{"compound": "diffusion of the pair of substitutional Zr and a vacancy on Si sites along the (211) twin boundary in C11b WSi2", "method": "RPBE", "remark": "not checked against measurements; may be too low, as the bulk's cell is small", "segregation energy relative to the same defect in bulk WSi₂ (negative = favourable) [eV]": -2.85}